{"formula": "LaPtBr", "sg": "P213", "case": "wavelength: 530, thickness: 600, diameter: 10, bias: 0.5, gap: HSE06, bands: semilocal", "xc": "a photodiode's simulation (drift-diffusion, with HSE06's gap and AMSET on r2SCAN's bands)", "QE at 530 nm [%]": 0.00, "product of 3 dB bandwidth and QE [GHz]": 0.00}